r²SCAN+rVV10 run on Pca2₁ ZrO2 with 3.12% Mg on cation sites, compensated by vacancies on 1.56% of O sites, (111) film, -3% biaxial strain, one Zr31MgO63 SQS (remark: not checked against measurements) finished: one third of the trace of the static dielectric tensor at fixed strain = 24.3, κ along the surface normal of the film (static, fixed strain) = 26.2, average high-frequency dielectric constant ε∞ = 4.99, static dielectric constant for E ∥ a (long axis), clamped cell = 19.8, κ along b (static, fixed strain) = 23.9, static k value along the polar c axis at fixed strain = 29.3
r²SCAN+rVV10 run on pristine CoSi2(111) terminated by a complete Si–Co–Si triple layer, surface Si atom (bonded to 3 Co and 2 Si, and to Zn of the adsorbate; level with the adsorbate-free surface's top heavy atom; one of 3 alike) beside reacted ZnEt2 (split into C2H5Zn (on Co and Si) and C2H5 (on Si)), coverage 0.91 × 10¹⁴ cm⁻² (remark: other products may be lower) finished: minimum Si–Co bond length = 2.22 angstrom, d_max(Si–Co) = 2.26 angstrom, length of the shortest silicon–silicon bond = 2.55 angstrom, longest Si–Si bond = 2.57 angstrom, surface–adsorbate Si–Zn bond length = 2.60 angstrom